- γ-lithium thiophosphate, Sb(S) defect (site 1 of 3), 1/16 substitution: HSE06 (remark: doubtful) largest spin moment on one atom 0.311 μB
- CaAl2O4 [P21/m], Zr substituting for Al (site 2 of 2), 1 in 8: r2SCAN (remark: doubtful: differences from other cells or methods may come from unequal k-meshes, smearings or other settings) largest spin moment on one atom 0.327 μB
- Zr2CoS4 [Cm], (010) surface, 8.9 Å film: r2SCAN largest spin moment on one atom 1.886 μB
- RbGdO2(11-20) surface [R-3m, No. 166], 5.3-Å-thick slab: r2SCAN largest spin moment on one atom 6.920 μB
- Cr6Rh5Pt(001) surface [Immm, No. 71], 11.2-Å-thick slab: PBEsol (remark: doubtful: the cells may be in different spin or electronic states, so their differences needn't come from the stated change) largest spin moment on one atom 2.651 μB
- AmOBr (americium oxybromide), 2D form: r2SCAN largest spin moment on one atom 6.014 μB
- Ba2F2BrI [P4mm, No. 99], H(i) (q = 0) defect, supercell of 24 atoms: PBEsol (remark: doubtful: two programs disagree under PBEsol) largest spin moment on one atom 0.582 μB
- MoGaO3(110) surface [C2/c, No. 15], 13.4-Å-thick slab: HSE06 (remark: not the ground state) largest spin moment on one atom 1.966 μB
- KCrS2 (potassium chromium disulfide) [P-3m1, No. 164], (10-10) surface plane, 6.2-Å-thick slab: HSE12 largest spin moment on one atom 3.127 μB
- Cs6Fe2O5 [Cm, No. 8]: PBEsol largest spin moment on one atom 2.941 μB
- Mn2InTaO6 [R3, No. 146]: r2SCAN+rVV10 largest spin moment on one atom 4.305 μB
- Ga3Al4P6As [R3m, No. 160], Pb(Ga) defect (next to 4 P), 1/9 substitution: M11 largest spin moment on one atom 0.113 μB
- NbZn7Se8 [Cm, No. 8], dopants on nearby sites: r2SCAN (remark: doubtful) largest spin moment on one atom 1.982 μB, interaction energy of the pair (negative for attraction) -0.854 eV
- BaLa2RuO6 [R-3, No. 148]: PBEsol+SOC largest spin moment on one atom 1.430 μB, largest orbital moment on one atom, in size 0.030 μB
- NiBiF5 [C2/c, No. 15]: r2SCAN+rVV10 (remark: not the ground state) largest spin moment on one atom 1.754 μB
- PbFe2HfO6 [Amm2]: r2SCAN (remark: not the ground state) largest spin moment on one atom 3.834 μB
- AgCrTe2(11-20) surface [R-3m, No. 166], 7.9-Å-thick slab: MGGAC largest spin moment on one atom 3.533 μB
- Sc2TiVO6 [R3, No. 146]: LDA+U (remark: not the ground state) largest spin moment on one atom 2.018 μB
- RbCo3O6, (010) film, about 13 Å thick (on the ordered crystal's own axes), with Ir for the outermost Co: LDA largest spin moment on one atom 0.610 μB
- AuCoF6, 2D form: LDA+U largest spin moment on one atom 3.013 μB
- RbMgCrBr6(11-20) surface [P312, No. 149], 10.0-Å-thick slab: PBEsol largest spin moment on one atom 2.860 μB
- MnCu2TeO6 [R3, No. 146]: PBEsol (remark: doubtful) largest spin moment on one atom 2.365 μB
- NpO2F2 (neptunyl fluoride) [R-3m, No. 166], 2D form, 2-layer slab: rVV10 largest spin moment on one atom 0.784 μB
- Mg2VI6 [P-31m]: LDA largest spin moment on one atom 3.163 μB
- BaNbRhO6(11-20) surface [P312, No. 149], 7.9-Å-thick slab: PBEsol largest spin moment on one atom 0.325 μB
- UPO4Cl [Cmcm, No. 63]: HSE06 largest spin moment on one atom 1.667 μB
- theta-Al2O3 [C2/m], Re substituting for Al (4-fold site), 12.5% Re: r2SCAN (remark: doubtful: two programs disagree under PBEsol) largest spin moment on one atom 1.107 μB
- La2FeCoO6 [R-3, No. 148]: r2SCAN largest spin moment on one atom 3.933 μB
- Cu2Co2Cl6IBr [P1, No. 1]: HSE12 largest spin moment on one atom 2.636 μB
- RbTiSe2 [C2/c], (001) surface, 5.5 Å film: r2SCAN largest spin moment on one atom 0.809 μB
- Ba3FeSb2O6 [P-3m1], (10-10) surface, 15.0 Å film: HSE06 (remark: not the ground state) largest spin moment on one atom 3.920 μB
- Sr2CuOsO6(100) surface [I4/m, No. 87], 5.3-Å-thick slab: HSE06 largest spin moment on one atom 0.449 μB